DFT results

Q: What does LAK on r2SCAN geometries give for a Ga atom (bonded to 4 O; 3.13 Å from the defect) at an O vacancy (charge +2; the missing O was bonded to 3 Ga; nearest metals Ga at 1.9 Å, Ga at 2.2 Å, Ga at 2.6 Å, In at 2.8 Å and Ga at 3.1 Å) in amorphous In-Ga oxide (In:Ga = 1:2) (remark: such values missed their lab check; a learned potential made the glass; includes a lasting rearrangement of the glass)?
A: The NQCC C_Q for Ga-71 is 25.2 MHz.